| Compound | Case | Theory | Remark | Result |
|---|---|---|---|---|
| N on O's site with added F near the interface of amorphous HfO2 on amorphous In2O3 | 5.5 Å into the amorphous In2O3 from interface 1 | HISS | one site in one model; includes a wider rearrangement of the stack; an unsure charge correction; its depth differs with its charge; not checked against measurements | E_b(F) at constant q = +6 (vs. free F atom, E_b > 0 means bound) 4.09 eV; energy required to remove the F atom to a free atom, with the Fermi level at the VBM of amorphous In₂O₃ 1.80 eV; binding energy E_b referenced to an isolated F atom, positive for a bound state, for the Fermi level at the middle of the amorphous In₂O₃ band gap 3.28 eV |
| Cl-doped amorphous Ga-Zn-O (one Cl_O, Ga:Zn = 1:2) | - | HSE06 (relaxed in HSE06) | a learned potential made the glass; not checked against measurements | standard deviation over sites of the Fermi level, counted upwards from the conduction band minimum, at which the ion takes two electrons and parts into a neutral O vacancy and a distant ion (charge +1) 0.21 eV |